First-principles data

Formula	Space group	Theory	Result	experimental value
LiYW2O8 (lithium yttrium double tungstate)	#13	DFT (r2SCAN)	energy above the convex hull 0.0 meV per atom; atomization energy per atom 6.45 eV per atom; density 6.73 g cm⁻³; SOC-corrected formation energy -2.740 eV per atom	density 6.73 g/cm³ (wolframite type, single crystal)
antifluorite dipotassium monoxide	-	DFT (r2SCAN)	enthalpy of formation -1.17 eV per atom	formation enthalpy -86.4 kcal/mol (anti-fluorite, 298 K)
AlCu2Ba2F12	#2	DFT (r2SCAN)	minimum Al–F interatomic distance 1.78 angstrom; minimum Cu–F interatomic distance 1.85 angstrom; minimum Ba–F interatomic distance 2.68 angstrom	-
YRhPd2Ga4	R-3m	DFT (r2SCAN)	DOS at the Fermi level 0.36 per eV per atom	-
Pd2ZrHf2	#127	DFT (r2SCAN)	number of electrons in occupied 5d states per Hf atom 2.9; mean energy of the filled hafnium 5d states measured from the Fermi level -2.24 eV; number of electrons in occupied 4d states per Zr atom 3.0; mean energy of the filled zirconium 4d states measured from the Fermi level -1.44 eV; number of electrons in occupied 4d states per Pd atom 9.1; mean energy of the filled palladium 4d states measured from the Fermi level -4.03 eV	-
C14H10IN	#9	r2SCAN+rVV10	modulus of the iodine nuclear quadrupole coupling e²Qq/h 1967 MHz; max. NQR freq. (I) 589 MHz	-
Ga5Cu5Y2	#47	DFT (r2SCAN)	interband part of Im ε(ω) at a photon energy of 3 eV 15; interband part of Im ε(ω) at a photon energy of 5 eV 8.5	-
Na2BeGe2O6	Fdd2	DFT (r2SCAN)	density of states effective mass for electrons 0.46 mₑ; NC (300 K) 7.7e+18 per cm³; energy separation to the next conduction band 1.23 eV; hole mass 15 mₑ; density of states effective mass of holes 7.2 mₑ; valence-band effective DOS at 300 K 4.8e+20 per cm³	-
C28H20Cl2F10P2Pt	#2	r2SCAN+rVV10	V/N 10.8 Å³/atom	-
ordered NaBr0.8Cl0.2	#71	r2SCAN+rVV10	energy above the convex hull 5 meV per atom; atomization energy per atom 3.16 eV per atom; density 3.14 g cm⁻³	-
CaNi2GeN	Cmcm	DFT (r2SCAN)	enthalpy of formation -0.54 eV per atom	-
Co5MnHf6	#65	DFT (r2SCAN)	5d-projected local density of states at the Fermi level per eV per hafnium atom 0.48; 3d-projected local density of states at the Fermi level per eV per manganese atom 0.59; 3d-projected local density of states at the Fermi level per eV per cobalt atom 0.21	-
Nb4AuGeC2	P-6m2	DFT (r2SCAN)	interband part of Im ε(ω) at a photon energy of 3 eV 19; interband part of Im ε(ω) at a photon energy of 5 eV 11	-
Hf2AgS4	#227	DFT (r2SCAN)	DOS(EF) (with SOC) 0.46 per eV per atom	-
Zn4Fe	#87	r2SCAN + SOC	magnetic anisotropy energy density -0.39 MJ/m³; magnetic anisotropy energy (MAE) -0.17 meV per magnetic atom	-
NaCo(SO4)F·2H2O	#11	r2SCAN+U	net magnetization 0.00 μB per atom	-
Li2Ag2ZnF6	C2/m	DFT (r2SCAN)	mh* at 4° from [101] 1.5 mₑ; hole mass along the b-axis 10 mₑ; mh* at 14° from [10−1] 49 mₑ	-
ZnNi9As2	#139	DFT (r2SCAN)	3d-projected local density of states at the Fermi level per eV per nickel atom 0.67; 3d-projected local density of states at the Fermi level per eV per zinc atom 0.008; 4s-projected local density of states at the Fermi level per eV per arsenic atom 0.042; 4p-projected local density of states at the Fermi level per eV per arsenic atom 0.24	-
NiAu2Te2	Ibam	DFT (r2SCAN)	DOS(EF) (with SOC) 0.61 per eV per atom	-
MnZnSeS	#160	DFT (r2SCAN)	C11 101 GPa; C12 47.1 GPa; C13 41.3 GPa; C33 106 GPa; C44 19.3 GPa; C14 -8.1 GPa	-
WV2P3	#26	DFT (r2SCAN)	bulk modulus B 173 GPa	-
W2V3	#12	DFT (r2SCAN)	mean Bader charge on vanadium atoms 0.60 e; mean Bader charge on tungsten atoms -0.90 e	-
In3Ag5	#15	DFT (r2SCAN)	mean Bader charge on silver atoms -0.17 e; mean Bader charge on indium atoms 0.28 e	-
Ca6P3N	#148	r2SCAN+rVV10	density of states effective mass for electrons 0.31 mₑ; NC (300 K) 4.4e+18 per cm³; energy separation to the next conduction band 0.63 eV; hole mass 2.6 mₑ; density of states effective mass of holes 4.6 mₑ; valence-band effective DOS at 300 K 2.4e+20 per cm³	-
Ti2ScTe4	#12	r2SCAN+rVV10	modulus of the titanium nuclear quadrupole coupling e²Qq/h 11.7 MHz; max. NQR freq. (Ti) 2.36 MHz	-
C24H32Br6N4Pb	#2	r2SCAN+rVV10	V/N 10.7 Å³/atom	-
MoTlF6	#12	r2SCAN+U	number of electrons in occupied 6s states per Tl atom 1.9; Tl 6s-band center vs. VBM (occupied states) -2.44 eV; number of electrons in occupied 6p states per Tl atom 0.3; Tl 6p-band center vs. VBM (occupied states) -4.85 eV; number of electrons in occupied 4d states per Mo atom 3.1; Mo 4d-band center vs. VBM (occupied states) -5.55 eV	-
Ag5Mg5Ca2	#47	DFT (r2SCAN)	C44 19.5 GPa; C55 28.5 GPa; C66 24.8 GPa	-
Ba2LaGaTe5	Cmc21	hybrid DFT (HSE06)	calculated band gap 1.02 eV	-
Y2InNpO8	Cmmm	DFT (r2SCAN)	minimum Np–O interatomic distance 1.99 angstrom; minimum In–O interatomic distance 2.03 angstrom; minimum Y–O interatomic distance 2.19 angstrom	-
Zr2NiPdAg2In2	P-4m2	DFT (r2SCAN)	mean Bader atomic volume of zirconium 14.5 Å^3; mean Bader atomic volume of nickel 17.1 Å^3; mean Bader atomic volume of palladium 20.9 Å^3; mean Bader atomic volume of silver 19.3 Å^3; mean Bader atomic volume of indium 18.8 Å^3	-
C7H17NaO10	#4	r2SCAN+rVV10	mean Bader atomic volume of sodium 8.2 Å^3; mean Bader atomic volume of hydrogen 3.6 Å^3; mean Bader atomic volume of carbon 6.0 Å^3; mean Bader atomic volume of oxygen 16.2 Å^3	-